amorphous InGaZnO4, Zn atom (bonded to 4 O and 1 H; to 4 O without the defect; 2.02 Å from the defect) at interstitial H (charge -1; as H on metal; nearest metals In at 1.8 Å, Zn at 2.0 Å, In at 2.2 Å, In at 2.7 Å and Zn at 2.8 Å) / r²SCAN (remark: such values missed their lab check; a learned potential made the glass; usually not the lowest form at this charge) / ⁶⁷Zn C_Q: 24.2 MHz / quadrupolar asymmetry parameter ηQ: 0.64
SiGe (F-43m) with In on 1.56% of the Ge sites (3.7×10²⁰ cm⁻³), ordered alloy, periodic array of neutral dopants, at the undoped r2SCAN lattice, no spin-orbit coupling / LAK on r2SCAN geometries (remark: the same calculation in HSE06 missed its lab check) / theoretical shift in band-gap energy when the undoped host is given as many holes, balanced by a uniform negative background charge: 0.007 eV / conductivity effective mass of the undoped host with an equal hole concentration in jellium: 0.314 m_e / ħω_p (unscreened, undoped host with jellium background, equal hole density): 1.27 eV
vanadium on W's site in free-standing monolayer 2H-WS2 / rev-vdW-DF2 (remark: a lower bound, as the guest's own compounds aren't counted; not checked against measurements) / defect formation energy in the neutral charge state, W-rich limit, bulk bcc V as the V reservoir: 0.07 eV / defect formation energy in the neutral charge state, S-rich limit, bulk bcc V as the V reservoir: -2.42 eV
HZO (HfZrO4) [Pc], Hf-site W, N↑ − N↓ equivalent to 2 μB at q = -2 and 1 μB at q = -3 / r²SCAN (remark: one charge is never the lowest (negative U); the host also self-traps holes; from an extrapolated curve; such barriers missed their lab check, and real ones can be far lower) / Eb (Marcus), hole capture, q = -3: 1.95 eV
hydroxylated α-Al2O3(0001) surface with 15.3 bridging OH groups per nm², C atom (bonded to 3 F and C) of intact adsorbed CF3COOH, adsorption density 0.73 nm⁻² / HSE06 ΔSCF on r2SCAN+rVV10 geometries (remark: not checked against measurements; partly dissociated, with a bond stretched by over 18%) / C 1s core-level shift with respect to C bound to 3 F and another C in gaseous CF3COOH: -2.24 eV
Si(001)-(2×1):H surface (termination intact outside the sites involved), band of the Ge-Si stretch of SiH3 bonded to Ge (mixed with the motion of the slab's own bonds; one mode per cell) at the reacting site after the step SiH3Cl(g) → SiH3* + Cl* (at neighbouring atoms of two dimers in one row (bare Ge and bare Ge)), simulation cell of 2.4 nm² / GGA-PBEsol (remark: the product may have lower forms) / harmonic vibrational frequency: 342 cm^-1
amorphous SiO2 with 4.1 OH/nm², reaction ethanedithiol → C2H5S2* + H* (by S-H scission, opening one of the surface's Si-O bonds; ethanedithiol = 1,2-ethanedithiol), in-plane cell area 1.45 nm², pressure of the gas 10 Pa / transition-state theory on HSE06-D3(BJ)//r2SCAN+rVV10 (remark: r2SCAN+rVV10 missed its lab check on sticking probabilities; one patch of a glass that a learned potential made; the slab has a lower form) / Arrhenius activation energy at 250 °C, relative to the adsorbed state: 1.40 eV / log10 of the rate constant from the adsorbed state in s⁻¹ at 250 °C: -1.9 / log kb (base 10, backward reaction, s⁻¹) at 250 °C: 3.4 / log10 of the site-normalized forward reaction rate in s⁻¹ at 250 °C, treating the reaction as irreversible: -5.3
H2* + F* → HF* + H* step on the N/Ti-terminated (100) facet of TiN / RPBE//rev-vdW-DF2 (remark: freeing the products takes more than this barrier; DFT didn't follow the whole path; a reactant or product has no intact minimum) / activation energy relative to the separately adsorbed reactants: 1.50 eV
the gas-phase dissociative electron attachment e⁻ + (SiMeCl2)2 → CH3SiCl2SiCl2CH2 + H⁻, parent molecule: 1,1,2,2-tetrachloro-1,2-dimethyldisilane / PBE0-D3(BJ)//ωB97X-D3(BJ) (remark: not checked against measurements) / thermodynamic energy threshold E_thr at 0 K: 3.63 eV
antipolar orthorhombic (Pbca) HfO2 co-doped with 3.12 cat.% Sc and 3.12 cat.% Ta, stress-free, Hf30ScTaO64 SQS supercell, one configuration / r2SCAN+rVV10 / cell volume per cation: 32.78 Å^3
the gas-phase dissociation Hf(NH2)(NMe2)3 → Hf(NH2)(NMe2)2 + NMe2 / PBE0-D3(BJ)//ωB97X-D3(BJ) (remark: not checked against measurements) / BDE at 0 K: 3.89 eV
a-Si3N4 surface bearing 4.3 NH2 groups and 4.3 NH groups per nm², reaction N-H* + Ru(EtCp)2 → N-Ru(EtCp)* + EtCpH (Ru(EtCp)2 = bis(ethylcyclopentadienyl)ruthenium) at a full inhibitor layer of hexafluoroacetylacetone (enol) (bound by Hhfac + NH2* → C5HO2F6* + NH3; 1.7 per nm²), supercell area of 1.16 nm² / rev-vdW-DF2//r2SCAN+rVV10 (remark: not checked against measurements; its edge-sharing tetrahedra may be unusually reactive; one patch of a glass that a learned potential made; the slab has a lower form) / ETS − E(separated reactants): 2.66 eV / activation energy from the adsorbed state: 3.23 eV / change in transition-state energy due to the inhibitor (inhibited − uninhibited, most favorable site on each): 1.04 eV / reaction energy from the separated reactants to the adsorbed products: 2.08 eV / net reaction energy with reactants and products at infinite separation: 3.38 eV
hydrogenated amorphous silicon carbonitride (a-SiCN:H, 39 at.% H, Si36N22C28H54 cell), reaction Si-H + HF → Si-F + H2 of one molecule with one Si-H bond, at one 1.5 Å bond picked for a low product, with the attacked Si bonded to 1 H, 2 N and 1 C, and the leaving H to 1 Si / PBE0-D3(BJ) on r2SCAN+rVV10 geometries (remark: not checked against measurements; the glass is a bond-switching model) / encounter complex energy relative to the infinitely separated molecule and glass: -0.36 eV
Cl interstitial in amorphous In-Ga-Zn-O (In:Ga:Zn = 2:2:1), EF at the CBM, referenced to ½Cl2 / HSE06 (relaxed in HSE06) (remark: a learned potential made the glass; not checked against measurements) / std. dev. of formation energy over sites, q = -1: 0.56 eV
clean Mo(110) surface, MoO2Cl2 adsorbed on a full inhibitor layer of 1,2,4-triazole (bound by triazole → C2H3N3*; 2.6 per nm²), supercell area of 1.54 nm² / rev-vdW-DF2//r2SCAN+rVV10 (remark: not checked against measurements) / energy of molecular adsorption, with negative values meaning bound: -2.46 eV
bare W(110) surface, ordered monolayer of the carboxylic acid C7H6O2 (R-COOH → RCOO* + ½ H2, R = phenyl) / r2SCAN+rVV10 on rev-vdW-DF2 geometries (remark: not checked against measurements; a small difference, which magnifies errors; at one density or more, a carboxylate has bent over, and binds through its carbon too) / reaction energy ΔEr per molecule inserted into the monolayer (from 3.54 to 4.04 molecules/nm², negative if downhill): -2.2 eV
pair of neutral Mg and Ar atoms in vacuum, pair energy minus the sum of the isolated-atom energies, lowest state found / scalar-relativistic CCSD(T) (remark: not checked against measurements) / interaction energy ΔE_int at 0.4 Å: 1056.7 eV / interaction energy ΔE_int at 0.45 Å: 785.9 eV / interaction energy ΔE_int at 0.5 Å: 580.2 eV / interaction energy ΔE_int at 0.6 Å: 332.5 eV / interaction energy ΔE_int at 0.7 Å: 205.2 eV / interaction energy ΔE_int at 0.8 Å: 135.6 eV
nickel monoaluminide (NiAl) [Pm-3m], Al-site Ta / RPBE on r2SCAN geometries (remark: not checked against measurements) / solution energy of Ta relative to bulk Ta and bulk Al: 1.21 eV
gas-phase dissociation MeSO3H → CH3SO3 + H, parent molecule: methanesulfonic acid / ωB97M-V//ωB97X-D3(BJ) (remark: not checked against measurements) / BDE at 0 K: 4.61 eV
polar orthorhombic (Pca21) ZrO2, (001) film at +1% biaxial strain, uniform polarization reversal through the tetragonal structure / DFT-LDA (remark: the same calculation in r2SCAN+rVV10 missed its lab check; real films switch at far lower fields) / intrinsic coercive field from the maximum slope of the switching path, forward: 10.9 MV/cm / Ec (intrinsic, max. path slope, backward): 11.0 MV/cm
Os2SrP2 [I4/mmm], cell and coordinates from the r²SCAN meta-GGA / r2SCAN+SOC / ρλ along the a axis at constant λ: 16.6 ×10⁻¹⁶ Ω m² / ρ₀λ product along c (constant mean free path approximation): 29.0 ×10⁻¹⁶ Ω m² / ρλ product (constant mean free path, from the direction-averaged conductivity): 19.4 ×10⁻¹⁶ Ω m²
aqueous cleavage of the Hf-O bond of Hf(OH)3-OZr(OH)3 (a cluster model of doped or mixed HfO2) by HF2⁻, alternative path (not the lowest found) with the incoming ligand adding to the metal first, 3 extra explicit waters, 1 M etchant / PBE0-D3(BJ)/SMD//B3LYP-D4 (remark: this method missed its lab check; the metal has fewer neighbors than in many solids, so may react far more easily than its film; the metal may hold too few waters; ωB97M-V's barriers on metals are below measured ones; forms with a further bridge, which can be much lower, were left out) / activation free energy at 25 °C (largest rise from the reactants or any earlier minimum): 59.7 kJ mol⁻¹
pair of neutral Ga and Ag atoms in vacuum, pair energy minus the sum of the isolated-atom energies, lowest state found / scalar-relativistic r2SCAN (remark: not checked against measurements) / interaction energy ΔE_int at 0.3 Å: 9066.6 eV / interaction energy ΔE_int at 0.35 Å: 6062.1 eV / interaction energy ΔE_int at 0.4 Å: 4229.5 eV / interaction energy ΔE_int at 0.45 Å: 3053.5 eV / interaction energy ΔE_int at 0.5 Å: 2180.2 eV / interaction energy ΔE_int at 0.6 Å: 1154.3 eV
Gd,F-codoped polar orthorhombic Hf0.5Zr0.5O2 (Pca2₁) with Gd on 3.12% of cation sites and F on 1.56% of anion sites, zero stress, one Zr16Hf15GdO63F SQS supercell, coherent switching path through the t-phase / r2SCAN+rVV10 (remark: this method missed its lab check; real films switch at far lower fields) / intrinsic coercive field from the maximum slope of the switching path, forward: 13.0 MV/cm / Ec (intrinsic, max. path slope, backward): 13.7 MV/cm
polar orthorhombic ZrO2 (space group 29) with cation-site Sr at 6.25% and compensating O vacancies on 3.12% of the O sublattice, (111) film, equibiaxial strain -2%, one SQS realization, cell contents Zr30Sr2O62 / r2SCAN+rVV10 / mean BEC of Sr: 2.64 e / mean BEC of Zr: 5.32 e / mean BEC of O: -2.66 e
substrate-free 1L 2H-MoSe2 containing an intralayer Mo interstitial / dielectric-dependent range-separated hybrid r2SCAN (remark: such values missed their lab check) / (+2/+1) defect level above the top of the valence band: 0.30 eV / (+2/+1) defect level below the bottom of the conduction band: 2.14 eV / ε(+2/+1) vs. vacuum: -5.69 eV
dissociative electron capture by gaseous ReH3 to give ReH2⁻ and atomic hydrogen / PBE0-D3(BJ)//ωB97X-D3(BJ) (remark: not checked against measurements; a ground state's spin is unsure) / thermodynamic energy threshold E_thr at 0 K: 1.36 eV
oxidative attack of Br2 on the In–Sb bond of the InCl2(H2O)–SbH2 cluster model of InSb in water, etchant conc. 1 M, single-step oxidation, 3 added explicit H₂O / ωB97M-V/C-PCM//B3LYP-D4 (remark: this method missed its lab check; in ωB97M-V/SMD it lies below a neighboring minimum, so is no barrier from that side; includes the metal's uptake of water; the metal may hold too few waters) / transition-state free energy relative to infinitely separated reactants at 25 °C (In–Br and Sb–Br bonds form as In–Sb and Br–Br bonds break): 39.7 kJ mol⁻¹
amorphous mixed oxide of indium, gallium and zinc in the atomic proportions 1:1:2, Zn atom (bonded to 4 O; to 5 O without the defect; 3.86 Å from the defect) at an O vacancy (charge +2; the missing O was bonded to 1 In, 1 Ga and 2 Zn; nearest metals Zn at 1.8 Å, In at 2.3 Å, Zn at 2.5 Å, Zn at 3.0 Å and Ga at 3.1 Å) / LAK on r2SCAN geometries (remark: such values missed their lab check; a learned potential made the glass; includes a lasting rearrangement of the glass) / ⁶⁷Zn C_Q: 19.6 MHz
tetragonal BaTiO3(001) thin film (space group P4mm) with iridium (001) top and bottom electrodes shorted together, 16 cation planes thick, ending in TiO2 below and BaO above, fcc Ir strained to fit the film, abrupt single-domain model, polarized toward the top interface / HSE06 band edges on the r2SCAN+rVV10 line-up (remark: this method missed its lab check) / φBn at the interface where P points from the electrode into the film: 0.84 eV / electron injection barrier at the electrode to which the polarization points: 1.38 eV / hole Schottky barrier height with polarization pointing away from the interface: 2.51 eV / hole Schottky barrier height with polarization pointing toward the interface: 1.97 eV
gas-phase reaction AlHF2 → AlF2 + H / RPBE//PBE0-D3(BJ) (remark: not checked against measurements) / ΔHr(T = 298 K): 327.5 kJ mol⁻¹
clean Co(0001) surface, reaction AlMe3 → AlMe2* + Me* (AlMe3 = trimethylaluminium), supercell area of 0.84 nm² / optB88-vdW//r2SCAN+rVV10 (remark: not checked against measurements) / reaction energy from the separated reactants to the adsorbed products: -1.55 eV